| formula | symmetry | system | functional | remark | result |
|---|---|---|---|---|---|
| MgPb6S7 | C2/m | - | DFT-r2SCAN | - | formation enthalpy -0.81 eV/atom |
| TaNb2Si6 | C222 | (001) surface, 13.1 Å film | MS-B86bl | doubtful: it includes the strain energy of another functional's geometry | surface energy σ 2.37 J/m2 |
| tungsten indium oxide (WInO$_4$) | P2$_1$/c | - | HSE12s+SOC | - | calculated band gap 0.00 eV |
| Zr-In compound Zr$_2$In$_9$ | P$\bar{3}$m1 | substitutional Nb impurity at the Zr site, 1 in 6 | r²SCAN-L | doubtful: it includes the strain energy of another functional's geometry | substitutional energy 1.28 eV |